Simulation summary

Task: estimate the r2SCAN result for LiTa2Ru3 (space group P4/mmm).
Answer: ΔE_f -0.35 eV/atom

Q: What does r2SCAN+rVV10 give for Cs3NaCu2Cl6 (space group P-3m1)?
A: The energy above the hull (EAH) is 96 meV per atom, the E_coh per atom is 3.30 eV/atom and the mass per unit volume is 2.98 g cm⁻³.

Q: What does r2SCAN give for Sc6IrAs2 (space group P-62m)?
A: The DOS(E_F) is 0.50 per eV per atom.

Q: What does r2SCAN give for Mg6In2N (space group Fm-3m)?
A: The ħω_p is 5.30 eV, the root-mean-square Fermi velocity is 7.37 ×10⁵ m/s and the resistivity–mean free path product (ρλ) is 13.6 ×10⁻¹⁶ Ω m².

Task: estimate the r2SCAN+rVV10 result for AlPSe4 (space group P-42c).
Answer: n(Al 3p) per atom summed over filled states 1.6, n(P 3p) per atom summed over filled states 2.9, n(Se 4p) per atom summed over filled states 4.4 and mean energy of the filled selenium 4p states measured from the valence band edge -2.42 eV

Q: What does r2SCAN give for BaZnIrO5 (space group C2/c)?
A: The max. atomic-sphere spin moment m_s is 1.00 Bohr magnetons and the min E(other magnetic orders) − min E(altermagnetic orders) is -22 meV per magnetic atom.

Q: What does r2SCAN+rVV10 give for Cd5TeSe4 (space group P3m1)?
A: The bulk elastic modulus is 51 GPa.

Q: What does r2SCAN give for Li4La3Ge4 (space group Immm)?
A: The DOS(E_F) is 0.28 per eV per atom.

Q: What does r2SCAN+rVV10 shifted to the HSE06 gap give for Rb2Y2ZrS6 (space group C2/m)?
A: The direct absorption edge (α = 1 μm⁻¹) is 3.50 eV, the computed absorption onset relative to the band gap is 0.65 eV, the direct absorption edge (α = 10 μm⁻¹) is 3.61 eV, the direct-transition absorption coefficient α(589 nm) is 0.00 per μm and the ideal solar cell efficiency η (thickness L = 0.5 μm, direct absorption) is 1.1 %.

Task: estimate the r2SCAN result for BaSrIn2 (space group Pmm2).
Answer: CIE 1976 lightness 80, CIE a* -2, CIE 1976 b* coordinate -3 and C* (CIELAB color) 4

Q: What does r2SCAN give for Ag2Cu2F7 (space group Fd-3m)?
A: The relative change in magnetic moment per unit volumetric strain, (dM/M)/(dV/V) is 0.01 and the bulk modulus B is 98.4 GPa.

Task: estimate the r2SCAN result for KBS4O14 (space group Cc).
Answer: electron band mass 0.79 mₑ

Task: estimate the r2SCAN result for Ca2Au9Bi (space group R-3m).
Answer: R(450 nm) 57 %, R(550 nm) 57 %, R(633 nm) 62 % and R(650 nm) 63 %

Q: What does r2SCAN give for AuSbOSe (space group P21)?
A: The electron DOS effective mass is 1.8 mₑ, the electron effective density of states (Nc) at 300 K is 6.1e+19 cm^-3, the splitting between the lowest and second-lowest conduction bands is 0.27 eV, the hole effective mass m_p* is 1.2 mₑ, the valence band DOS mass is 1.4 mₑ and the N_v at 300 K is 4.2e+19 cm^-3.

Task: estimate the r2SCAN result for Rh2Ir3Cu (space group C2/c).
Answer: mean atomic volume 13.7 A^3/atom

Task: estimate the r2SCAN result for ZrCoRuSi2 (space group I-4m2).
Answer: bulk elastic modulus 199 GPa

Q: What does r2SCAN give for Hf2Pd3Au (space group P4mm)?
A: The average atomic basin volume of hafnium from Bader analysis is 12.8 Å³, the average atomic basin volume of palladium from Bader analysis is 18.8 Å³ and the average atomic basin volume of gold from Bader analysis is 20.9 Å³.

Task: estimate the r2SCAN+rVV10 result for Ag2CuUCl8 (space group P2/m).
Answer: unsigned on-site spin magnetic moment (Cu, w/ SOC) 0.35 Bohr magnetons and unsigned on-site spin magnetic moment (U, w/ SOC) 1.51 Bohr magnetons

Task: estimate the r2SCAN+rVV10 result for BiAuTe2 (space group R-3m).
Answer: m_e* in the ab plane 0.20 mₑ and m_e* along c 0.26 mₑ

Q: What does r2SCAN give for CoNiPt4 (space group P4/mmm)?
A: The total DOS at the Fermi energy calculated with SOC is 0.82 per eV per atom and the cohesive energy with SOC is 5.08 eV/atom.

Q: What does r2SCAN give for MgZr3Co8 (space group R3m)?
A: The shear modulus μ is 39.5 GPa, the Young modulus is 109 GPa, the Poisson's ratio ν is 0.38, the mass per unit volume is 7.77 g cm⁻³, the bulk modulus B is 151 GPa and the A_U is 2.2.

Task: estimate the r2SCAN result for La2AuGa3Al4 (space group P-4m2).
Answer: PDOS(E_F) of lanthanum 5d orbitals per eV per atom of La 0.36, PDOS(E_F) of lanthanum 4f orbitals per eV per atom of La 0.082, PDOS(E_F) of gold 5d orbitals per eV per atom of Au 0.040, PDOS(E_F) of gallium 4s orbitals per eV per atom of Ga 0.030, PDOS(E_F) of gallium 4p orbitals per eV per atom of Ga 0.17 and PDOS(E_F) of aluminum 3p orbitals per eV per atom of Al 0.12

Q: What does r2SCAN+rVV10 shifted to the HSE06 gap give for C2H5N3OS (space group P21/c)?
A: The long-wavelength refractive index is 1.76, the electronic contribution to the dielectric constant is 3.09, the refractive index at a wavelength of 589 nm is 1.79, the optical anisotropy Δn in the long-wavelength limit is 0.139, the birefringence at 589 nm is 0.153 and the V_d is 29.

Q: What does r2SCAN give for SrPt2B2C (space group I4/mmm)?
A: The PDOS(E_F) of strontium 4d orbitals per eV per atom of Sr is 0.12, the PDOS(E_F) of platinum 5d orbitals per eV per atom of Pt is 0.11, the PDOS(E_F) of boron 2p orbitals per eV per atom of B is 0.087 and the PDOS(E_F) of carbon 2p orbitals per eV per atom of C is 0.073.

Task: estimate the HSE06 result for La3AcZr4O14 (space group R-3m).
Answer: computed minimum direct energy gap 5.65 eV, computed fundamental gap including spin–orbit effects 5.63 eV and computed lowest direct bandgap including spin-orbit interaction 5.63 eV

Q: What does r2SCAN give for HfCrSi (space group Pnma)?
A: The relative change in magnetic moment per unit volumetric strain, (dM/M)/(dV/V) is 1.78 and the bulk modulus B is 132 GPa.

Task: estimate the r2SCAN result for La5Si2As (space group I4/mcm).
Answer: n(La 5d) per atom summed over filled states 2.2, DOS-weighted average of E − E_F over occupied La 5d states -1.65 eV, n(La 4f) per atom summed over filled states 0.1, DOS-weighted average of E − E_F over occupied La 4f states -1.41 eV, n(Si 3p) per atom summed over filled states 2.8 and DOS-weighted average of E − E_F over occupied Si 3p states -2.15 eV

Task: estimate the r2SCAN result for Cu3Zn5 (space group Cmmm).
Answer: ΔE_f -0.08 eV/atom

Task: estimate the r2SCAN result for Cs3NaZn2H8 (space group P-3m1).
Answer: m_e* in the ab plane 0.40 mₑ and m_e* along c 1.5 mₑ

Q: What does HSE06 give for MnTaV2O8 (space group Cmmm)?
A: The computed band gap E_g is 1.98 eV.

Task: estimate the r2SCAN result for Y2MnNi2 (space group Immm).
Answer: NN Mn–Ni separation 2.53 Å and NN Y–Ni separation 2.88 Å

Q: What does r2SCAN give for 119Sn Mössbauer spectroscopy of Sr2PdPt3Sn4 (space group P-4m2)?
A: The ⟨δ⟩ relative to CaSnO3 or SnO2 is 1.72 mm/s.